Calculated properties

According to PBE+D3(BJ), antifluorite Li$_{2}$Te (Fm$\bar{3}$m, No. 225) has an electron band mass of 0.35 m0. According to GGA-PBE, Al2PSb (P-4m2) (at 4 GPa) (remark: doubtful) has an electron band mass of 0.26 m0.